{"compound": "gallium mononitride", "system": "Mo_Ga defect, charge +1, spin 1, about C3v symmetry, nucleus: Ga with 4 N at 1.93 to 1.99 Å, 3.17 Å from the atom with the most spin, mean of 3 alike", "method": "DD-PBE0 on HSE06 geometries", "⁶⁹Ga quadrupole coupling constant [MHz]": 16.3, "local spin population from Voronoi analysis [electrons]": 0.011}